| crystal | system | method | remark | spacing between cation layers 7 and 8 (counted from the polarization's positive face) [Å] |
|---|---|---|---|---|
| free-standing Hf0.5Zr0.5O2 slab (parent phase: polar orthorhombic Pca21, orientation: (101), cation layers: 8) | polar axis c, Hf and Zr in alternate planes, with 2 × (OH⁻ added on the positive face and H⁺ added on the negative face) per 37 Å² cell | r2SCAN+rVV10 | not checked against measurements; it may have no barrier to the lower form; only metastable | 1.722 |